First-principles data

## MnCo3 (P-6m2), (11-20) surface, 3.7 Å film
HSE06 hybrid DFT results
remark: doubtful: the cells may differ in a second way, such as a distortion that only some of them made, so their differences needn't come from the stated change
max. atomic spin moment ms: 4.172 μ_B

## rhombohedral PtNi3O6 (R3, rhombohedral)
r2SCAN+rVV10 results
max. atomic spin moment ms: 1.603 μ_B

## trigonal TaMoSe2Te2 (P3m1, trigonal)
HISS results
remark: doubtful
max. atomic spin moment ms: 0.620 μ_B

## hexagonal AmCl3 (P63/m, hexagonal)
MVS results
max. atomic spin moment ms: 5.947 μ_B

## monoclinic VPt3S4Se4 (Pm, monoclinic), sheet, 1 ML
r2SCAN+D3(BJ) results
max. atomic spin moment ms: 1.263 μ_B

## MnCo5Ga4 (P4/mmm), (101) surface, 11.1 Å film
r2SCAN+rVV10 results
remark: doubtful
max. atomic spin moment ms: 3.756 μ_B

## monoclinic FeCoPd4Ni10 (C2/m, monoclinic)
HSE06 hybrid DFT results
max. atomic spin moment ms: 3.301 μ_B

## tetragonal PuOBr (P4/nmm, tetragonal)
PBEsol+SOC results
max. atomic spin moment ms: 4.644 μ_B
max. abs. orbital moment on a single atom: 2.727 μ_B